First-principles data

According to DFT (r2SCAN), AsAuSr (P6_3/mmc) has a formation energy per atom of -1.06 eV per atom.
According to r2SCAN+rVV10, Ag2S3Te (P-1) has a formation energy per atom of -0.07 eV per atom.
According to r2SCAN+rVV10, F6FeTi (R-3) has a formation energy per atom of -3.23 eV per atom.
According to r2SCAN+U, Ca2NiO6W (R3) has a formation energy per atom of -2.60 eV per atom.
According to r2SCAN+D4, N2S3O2·H2O (Cm) has a formation energy per atom of -0.41 eV per atom.
According to DFT (LDA), Pb2SmSn (P4/mmm) has a formation energy per atom of -0.45 eV per atom.
At the r2SCAN+rVV10 level, NaAlI4 (P21/c) shows a formation energy per atom of -1.01 eV per atom.
According to r2SCAN+rVV10, C2CuRb (P4/mmm) has a formation energy per atom of 0.28 eV per atom.
At the DFT-PBE level, Ca4Sr9 (I4/m) (no spin) shows a formation energy per atom of 0.02 eV per atom.
At the r2SCAN+rVV10 level, LiEuF3 (Pm-3m) shows a formation energy per atom of -3.74 eV per atom.
According to DFT (r2SCAN), Ca2Cu15Mg2 (R-3m) has a formation energy per atom of -0.07 eV per atom.
According to rev-vdW-DF2, Hg3AsSe4Cl (P63mc) has a formation energy per atom of -0.26 eV per atom.
At the r2SCAN+U level, CuFe(BO3)2 (R-3) shows a formation energy per atom of -1.91 eV per atom.
According to DFT-PBE, B5BeMg3 (P-62m) has a formation energy per atom of 0.04 eV per atom.
According to DFT-PBE, Ta5IrB2 (I4/mcm) has a formation energy per atom of -0.52 eV per atom.
At the DFT (r2SCAN) level, PtSb2Y6 (P-62m) shows a formation energy per atom of -0.99 eV per atom.
At the r2SCAN+U level, CoF6Ra2 (I4/mmm) shows a formation energy per atom of -3.54 eV per atom.
At the r2SCAN+D4 level, zirconium dichloride (ZrCl2) (C2/m) shows a formation energy per atom of -1.84 eV per atom. When ZrCl2 (phase not stated) is measured, the formation enthalpy is -120 kcal/mol (single crystal, 298.15 K).
At the r2SCAN+U+rVV10 level, vanadium monoxide (VO) (Amm2) shows a formation energy per atom of -2.09 eV per atom. Experiment gives VO (Fm-3m) a formation enthalpy of -2.3 eV/atom (298 K).
According to r2SCAN+rVV10, P3Rb2 (Fmmm) has a formation energy per atom of -0.57 eV per atom.
According to DFT (r2SCAN), NiSb4Sc4 (Immm) has a formation energy per atom of -1.03 eV per atom.
According to DFT-PBE, Ba2O5U (C2/c) (no spin) has a formation energy per atom of -3.07 eV per atom.
According to r2SCAN+rVV10, Ba2HfSe6Ti (Cm) has a formation energy per atom of -1.83 eV per atom.
At the DFT (r2SCAN) level, LuN2OTa (Pnma) shows a formation energy per atom of -2.17 eV per atom.